DFT results

| crystal | system | functional | remark | average length of the bonds undergoing the stretching vibration [Å] |
|---|---|---|---|---|
| a-SiO2 terminated by OH at an areal density of 4.1 nm⁻² | band of the antisymmetric C-H stretch of CH3 bonded to O (4 modes per cell) at the reacting site after the step O-H* + SiPh(OMe)3 → O-SiPh(OMe)2* + MeOH, 1.5 nm² per periodic cell | PBEsol | one small patch, and a learned potential made the glass; the product may have lower forms | 1.103 |
| H-covered Si(001)-2×1 | band of the symmetric B-H stretch of BH2 bonded to two Si (one mode per cell) at the reacting site after the step BH3(g) + H* → BH2* + H2(g) (at a surface Si atom), 2.4 nm² cell | rev-vdW-DF2 | the product may have lower forms | 1.213 |